{"formula": "Ca4Nb2O9", "sg": "P2_1/c", "case": "N_O, site 4e at 0.48 0.21 0.22, in the growth that favours it most", "xc": "r2SCAN with HSE06 band edges", "remark": "further charges may be stable", "formation energy with Fermi level at valence band top (charge +3) [eV]": -3.46, "formation energy with Fermi level at valence band top (charge +2) [eV]": -2.04, "formation energy with Fermi level at valence band top (charge +1) [eV]": 0.10, "formation energy with Fermi level at valence band top (charge 0) [eV]": 2.36, "formation energy with Fermi level at valence band top (charge -1) [eV]": 4.43}
{"formula": "SrAlO(BO3)", "sg": "Pccn", "case": "Va_Sr^{×}, Sr-rich", "xc": "r2SCAN", "formation energy [eV]": 10.34}
{"formula": "RhAsO4(110) surface", "sg": "I4_1md", "case": "terminated by 2 O over RhAs", "xc": "r2SCAN", "tensile surface stress averaged over directions [N/m]": 2.2}
{"formula": "LaZnSbO", "sg": "P4/nmm", "case": "Va_La^{×}, La-rich", "xc": "r2SCAN", "unrelaxed formation energy [eV]": 8.35}